r2SCAN gives the (001) surface plane of TlFeBr3 (space group Pnma, No. 62) (slab thickness = 22.6 Å) a surface energy γ of 0.13 J/m2. HSE06 predicts that the (10-10) surface plane of ReO3 (space group P6/mmm, No. 191) (slab thickness = 12.3 Å) (remark: doubtful: it includes the strain energy of another functional's geometry) has a surface energy γ of 1.07 J/m2. rSCAN predicts that the (10-11) surface plane of SrMg2As2 (space group P-3m1, No. 164) (slab thickness = 6.8 Å) (remark: doubtful: it includes the strain energy of another functional's geometry) has a surface energy γ of 0.54 J/m2. PBEsol predicts that the (100) surface plane of NbNiSi (space group P4/nmm, No. 129) (slab thickness = 5.3 Å) has a surface energy γ of 2.95 J/m2. LDA predicts that the (110) surface plane of Hf2MnIn (space group P4/mmm, No. 123) (slab thickness = 4.4 Å) (remark: doubtful: it includes the strain energy of another functional's geometry) has a surface energy γ of 1.95 J/m2. HSE06 gives the (001) surface plane of BaAs3 (space group P21/c, No. 14) (slab thickness = 8.5 Å) (remark: doubtful: it includes the strain energy of another functional's geometry) a surface energy γ of 0.51 J/m2. PET-OMAD-S (machine-learned potential) gives the (100) surface of Sc2Zn2Al (space group P4/mbm) (6.7 Å film) a surface energy γ of 1.44 J/m2. HSE06 gives the (0001) surface of VMo4 (space group R-3m) (17.9 Å film) (remark: doubtful: it includes the strain energy of another functional's geometry) a surface energy γ of 3.49 J/m2. r2SCAN predicts that the (001) surface of Ir2PtGe4 (space group C2/m) (11.3 Å film) has a surface energy γ of 1.44 J/m2. r2SCAN predicts that the (11-20) surface plane of SrRuGe3 (space group P63/mmc, No. 194) (slab thickness = 9.2 Å) has a surface energy γ of 1.05 J/m2. PET-OMAD-S (machine-learned potential) gives the (100) surface of BaMgAuGa2 (space group Imm2) (4.5 Å film) a surface energy γ of 0.69 J/m2. PET-MAD-S 1.6 (machine-learned potential) predicts that the (100) surface plane of Pb3SSeTe (space group C2/m, No. 12) (slab thickness = 13.0 Å) has a surface energy γ of 0.26 J/m2.